Calculated properties

Te₈S [C2], temperature: 300, bands: hse06, carriers: electrons, doping: 19
functional: AMSET without the carriers' screening of phonons (r2SCAN's bands fitted to HSE06's, with spin-orbit coupling)
rate at which polar phonons scatter electrons in the pure crystal at 300 K: 10.1 per ps
Seebeck coefficient with 10¹⁹ electrons per cm³ at 300 K by AMSET: -136 μV/K